DFT results

- MnCa$_{5}$O$_{6}$ (C2/m): r2SCAN+U net magnetization 0.00 Bohr magnetons per atom
- NbCs$_{6}$F$_{12}$ (R$\bar{3}$): DFT (r2SCAN) net magnetization 0.05 Bohr magnetons per atom